Simulation summary

Compound & Symmetry & System & Functional & Remark & E_surf [J m-2] \\
\hline
HfTiNi2 & P21/m, monoclinic & (010) surface, 9.9 Å thick film & PBEsol & - & 2.29 \\
HgAs2 & P-3m1 & (10-11) surface, 8.4 Å film & LDA & doubtful: it includes the strain energy of another functional's geometry & 0.63 \\
Pt3AuZn2 & P4/mmm, tetragonal & (110) surface, 6.0 Å thick film & PBEsol & - & 1.75 \\
Y3Ag3Si2Ge & P-62m, hexagonal & (10-10) surface, 6.0 Å thick film & PBEsol & - & 1.66 \\
MgZrSb & I4/mmm, tetragonal & (001) surface, 7.4 Å thick film & MS-B86bl & doubtful: it includes the strain energy of another functional's geometry & 0.53 \\
chlorargyrite (AgCl) & - & (001) surface, 10.9 Å thick film & PBEsol & - & 0.19 \\
Ga2Al3 & R-3m, rhombohedral & (10-11) surface, 10.0 Å thick film & PET-OMat-S (machine-learned potential) & - & 0.61 \\
CrNiN2 & I-42d, tetragonal & (110) surface, 9.1 Å thick film & LDA & doubtful: it includes the strain energy of another functional's geometry & 1.88 \\